r2SCAN with semicore states run on InGaZnO4 quenched into the amorphous state at 3 K ps⁻¹, O atom (bonded to 1 In and 3 Zn at 1.96 to 2.20 Å), non-defective cell, melt-quench realization 7 (remark: such values missed their lab check; a learned potential made the glass) finished: ¹⁷O QCC (C_Q) = -2.04 MHz